HSE06 hybrid DFT run on MgCu5Sn [P4/mmm, no. 123] finished: formation energy from the elements = 0.1 eV per atom
rev-vdW-DF2 run on Nb2Pt2Se5Te3 [P3m1] finished: formation energy from the elements = -0.5 eV per atom
PET-OMAD-S (machine-learned potential) run on YAu4Hg2 [I4/mmm, no. 139] finished: formation energy from the elements = -0.3 eV per atom
RPA@r2SCAN run on AsSeCl [P21/m] (remark: doubtful: it includes the strain energy of another functional's geometry) finished: formation energy from the elements = -0.4 eV per atom